Computed values

Al3Sc9O2 in P-3m1 / WC / N(E) within ~0.4 eV of E_F: 0.841 states/eV per atom
Ti5Rh3 in Im-3m / PBEsol / lowest optical-branch frequency at the BZ center (negative for an imaginary mode): 124.3 1/cm
Fe2Hf in Fd-3m / PET-OMat-S (machine-learned potential) / atomic volume: 14.0 Å^3/atom
PtBa4 in Pm-3m, under biaxial strain of -0.75% in the (001) plane / PBEsol / N(E) within ~0.2 eV of E_F: 0.756 states/eV per atom / strain energy E_s: 0.737 meV per atom / average of the two in-plane principal stresses (tension taken as positive): -0.334 GPa